compound; case; functional; calculated lowest direct bandgap [eV]
GaSe (gallium monoselenide); nanosheet, two layers, turned 180°, Se over a hollow; hybrid DFT (HSE06); 2.483